[r2SCAN+D3(BJ)] trigonal In4Ga2Se5S (#156): length of lattice vector a = 3.904 Å, c-axis lattice parameter = 24.80 Å